Computed values

crystal; space group; system; method; result
InGaAsSb; P3m1; +0.5% (0001) biaxial strain; DFT-r2SCAN; electronic density of states near the Fermi level (within about 0.2 eV) 0.091 states/eV per atom
Fe3Co5; Pmm2; -; WC; "electronic density of states near the Fermi level (within about 0.2 eV) 0.886 states/eV per atom; DOS spin polarization near EF -65.34 %; largest single-site spin moment (m_max) 2.744 μ_B"